Calculated properties

1. CrNi₂B₄ [No. 71]: r2SCAN site magnetic moment (max.) 1.76 μB, μ0M 0.00 T, magnitude of the spin polarization at the Fermi level 0.00 %, energetic preference for ferromagnetism over the lowest-lying alternative ordering -34 meV per magnetic atom
2. ScPt₂Si [No. 62]: r2SCAN E_f -1.20 eV/atom
3. Nb₂C [No. 164], Ir in dilute solid solution: r2SCAN Ir solution enthalpy 0.96 eV, solution energy of Ir referenced to its chemical potential at saturation 2.16 eV, volume change per Ir solute atom -4.7 Å^3
4. Zn₃TeS₂ [No. 9]: r2SCAN+rVV10 E_f -0.79 eV/atom